First-principles data

r2SCAN run on amorphous phase of InGaZnO₄ (3 K/ps quench), O atom (bonded to 1 In and 2 Ga; 3.65 Å from the defect) at interstitial H (charge +1; as a hydroxyl; nearest metals In at 2.6 Å, Zn at 2.6 Å, In at 2.6 Å, Ga at 2.7 Å and Zn at 2.9 Å) (remark: such values missed their lab check; a learned potential made the glass; includes a lasting rearrangement of the glass) finished: quadrupole coupling C_Q of ¹⁷O = 4.90 MHz, field-gradient asymmetry η = 0.31
PBEsol + harmonic transition-state theory on rescaled r2SCAN geometries and vibrations run on NiSi (Pnma, #62), Sᵢ migration, kick-out configuration with S in place of Ni at the energy minimum, transport along the fastest axis [010] (remark: not checked against measurements; the small cell strains the saddle, raising its energy; the barrier within one plane is at rougher settings; one saddle of the network is mostly a move of host atoms, with an assumed prefactor; an unconverged hop may be higher; a lower path may have been missed; most of the impurity would be trapped at vacancies, so a measured diffusivity would be lower) finished: log10 of the diffusivity in m²/s (100 °C) = -25.5, log10 of the diffusivity in m²/s (400 °C) = -17.3, log10 of the diffusivity in m²/s (800 °C) = -13.4, activation energy of diffusion (Arrhenius slope at 400 °C) = 1.37 eV, log10 of the diffusion prefactor D0 in m²/s (400 °C) = -7.0
r2SCAN with semicore states run on a-GaZnO (Ga:Zn = 5:1), Ga atom (bonded to 5 O at 1.88 to 2.01 Å) (the lower in coupling of 2 such), non-defective cell, melt-quench realization 1 (remark: such values missed their lab check; a learned potential made the glass) finished: quadrupole coupling C_Q of ⁷¹Ga = -17.6 MHz
PBEsol ΔSCF on r2SCAN+rVV10 geometries run on Ir(111), with a quarter layer of O in fcc hollows (2×2), C atom (in C4H10Al; bonded to 3 H and C; one of 2 alike) of reacted AlEt3 (split into C4H10Al (on Ir and O) and C2H5 (on O)), coverage 0.98 per nm² (remark: not checked against measurements; other products may be lower) finished: core-level C 1s binding-energy shift (relative to C bonded to 3 H and C in gaseous AlEt3, after adding the adsorbate-free surface's work function) = -0.66 eV
RPBE//rev-vdW-DF2 run on decomposition of adsorbed Al(N(CH₃)₂)(CH₃)₂ to adsorbed Al(CH₃)₂ and N(CH₃)₂ on aluminum-terminated Al₃Ti(110) (remark: this method puts whole depositions too far uphill) finished: reaction energy (each species adsorbed separately) = -0.11 eV
PBEsol ΔSCF on r2SCAN+rVV10 geometries run on (2×1)-reconstructed Si(100) surface with one Si–OH and one Si–H per dimer, all Si–OH on the same side of the row, C atom (in a molecule with no bond to the surface; bonded to H and 2 O) of intact adsorbed HCOOH, adsorbed at a surface density of 0.85 × 10¹⁴ per cm² (remark: at best metastable, as a reacted form is lower; less sure, as electrons probably drifted into a level that the hole pulls down; a charge-transfer final state, so the main line may lie higher) finished: core-level C 1s binding energy (from the vacuum level of the adsorbate-free surface, calibrated to one measured line) = 292.62 eV
r2SCAN-D4//ωB97X-D3(BJ) run on gaseous WSF, name: fluorosulfidotungsten (remark: not checked against measurements) finished: vertical ionization energy = 9.18 eV, adiabatic ionization energy = 8.40 eV, vertical electron affinity = 1.56 eV
r2SCAN ΔSCF on r2SCAN+rVV10 geometries run on bare C54-TiSi2(001), O atom (bonded to 2 Si and Ti of the surface) of reacted O2 (split into 2 × O (on Si and Ti)), coverage 0.64 per nm² (remark: its lab check passed, but had no case like this; the thin slab distorts; the surface is metastable, as it has a lower form; other products may be lower) finished: core-level O 1s binding energy (from the Fermi level, calibrated to one measured line) = 531.43 eV
rev-vdW-DF2 run on otherwise H-passivated Ge(001)-(2×1) surface, band of the bend of GeH bonded to two Ge (the lower in wavenumber of 2 such; one mode per cell) at the reacting site after the step GeH3* → GeH* + H2(g) (at the two atoms of one dimer (Ge-GeH3 and Ge-H)), computational cell 2.6 nm² in area (remark: the product may have lower forms) finished: harmonic wavenumber = 429 cm-1
r2SCAN+rVV10 run on surface-hydroxylated m-ZrO₂(1̄11) (4.5 OH_br/nm²), C atom (bonded to 2 C and N) of intact adsorbed aniline, adsorbed at a surface density of 0.75 × 10¹⁴ per cm² (remark: a bond of the surface opens) finished: bond length C-C = 1.40 Å, bond length C-N = 1.42 Å, height above the adsorbate-free surface's top heavy atom = 1.3 Å
rev-vdW-DF2 run on reaction Rh(acac)3* → Rh(acac)2* + acac* on Al/Rh-terminated RhAl(110), acac: acetylacetonate (remark: this method missed its lab check; DFT didn't follow the whole path) finished: activation barrier from the adsorbed reactant = 0.64 eV, energy of the transition state relative to the gas-phase reactant = -0.44 eV
HSE06 run on B-Ta₂O₅, Pt dopant on a Ta site (remark: spin-orbit coupling matters here, and is left out; less sure for a partly filled d or f shell; the host's gap is unsure) finished: transition level above valence band (+2/0) = 0.84 eV, transition level below conduction band (+2/0) = 3.92 eV, transition level above valence band (0/-1) = 1.44 eV, transition level below conduction band (0/-1) = 3.32 eV
rev-vdW-DF2 run on CH₃NCH₂ adsorbed on the (101̄2) facet of NbSi₂ with Si as the terminating layer (remark: this method missed its lab check on binding energies) finished: harmonic free energy of adsorption at 10 Pa (200 °C) = -0.43 eV, harmonic free energy of adsorption at 10 Pa (300 °C) = -0.15 eV, harmonic free energy of adsorption at 10 Pa (400 °C) = 0.13 eV
RPBE//rev-vdW-DF2 run on step from cyclo[CCCH₂CHCHCCH₂CH]* and O* (initial state) to cyclo[CCCH₂CHCHCCHCH]* and OH* (final state) on the Rh(111) facet finished: activation barrier from the separately adsorbed reactants = 1.27 eV
ωB97X-D3(BJ) run on gaseous SiH2Cl2⁺, doublet, cation of: dichlorosilane (DCS) finished: zero-point energy = 0.546 eV, lowest harmonic wavenumber = 237 cm-1, highest harmonic wavenumber = 2399 cm-1
scalar-relativistic r2SCAN run on two-atom system of uncharged Be and As in free space, putative electronic ground state finished: highest occupied orbital energy (0.1 Å apart) = -2.33 eV, highest occupied orbital energy (0.125 Å apart) = -2.20 eV, highest occupied orbital energy (0.15 Å apart) = -2.27 eV, highest occupied orbital energy (0.2 Å apart) = -2.46 eV, highest occupied orbital energy (0.25 Å apart) = -2.49 eV, highest occupied orbital energy (0.3 Å apart) = -2.50 eV